First-principles data

## Na2Ga2S3Se (R3m), on the lattice of In2Ga2S3Se
HISS results
computed bandgap energy: 0.00 eV

## GaPdTiLi (F$\bar{4}$3m)
BEEF-vdW results
electron effective mass m*: 2.01 m_e